Simulation summary

| Formula | Functional | Shortest nearest-neighbor distance across the interface [Å] | Dipole potential step across the interface [eV] |
|---|---|---|---|
| La2O2S(01-11) (P-3m1) grown on Ge(100) (Fd-3m), fit 2 | r2SCAN+rVV10 | 2.05 | -1.97 |
| FePt(001) (P4/mmm) grown on Bi2OS2(001) (P4/nmm) | r2SCAN+rVV10 | 2.38 | 0.570 |
| MnPd(001) (P4/mmm) grown on CuAlO2(01-12) (R-3m) | r2SCAN+rVV10 | 2.04 | 0.838 |
| Fm-3m Ag(110) on Pnma CaSnO3(001), fit 2 | r2SCAN+rVV10 | 2.18 | -0.309 |